Simulation summary

| Formula | Space group | Case | Theory | Remark | Formation energy [eV] |
|---|---|---|---|---|---|
| VNb3TaN5 | Amm2, #38 | neutral Ta vacancy (Vac_Ta), supercell size: 50 atoms, reference: pure elements | r2SCAN meta-GGA | - | 3.45 |
| Ga5IrU | P4/mmm, #123 | neutral Ir vacancy (V_Ir), supercell size: 28 atoms, reference: pure elements | MACE-MPA-0 (machine-learned potential) | - | 2.60 |
| Ta3Sc2C4 | C2/m, #12 | neutral Sc vacancy (V_Sc), supercell size: 27 atoms, reference: pure elements | DFT (PBEsol) | - | 5.24 |
| InGaAl2N4 | Pm | neutral N vacancy (site 1 of 8), 32-atom cell, from the pure elements | MACE-MPA-0 (machine-learned potential) | - | 3.88 |
| Ni3Mg | P-4m2, #115 | neutral Ni vacancy (V_Ni) (16-fold site), 24-atom simulation cell, Mg-rich chemical potentials | DFT (PBEsol) | - | 1.05 |
| ordered In0.5Ga0.5S0.375Se0.625 | P3m1, #156 | neutral Se vacancy (V_Se) (site 1 of 5), supercell size: 48 atoms, reference: pure elements | PET-OMat-S (machine-learned potential) | doubtful: it includes the strain energy of another functional's geometry | 1.30 |
| Cr5KS8 | C2/m, #12 | neutral interstitial K (K_i), supercell size: 28 atoms, reference: pure elements | HSE06 hybrid DFT | not the ground state; doubtful: it includes the strain energy of another functional's geometry | 0.78 |
| W2Ti | Fd-3m, #227 | neutral Ti antisite on the W site (Ti_W), 24-atom simulation cell, Ti-rich chemical potentials | LAK | doubtful: it includes the strain energy of another functional's geometry | 0.26 |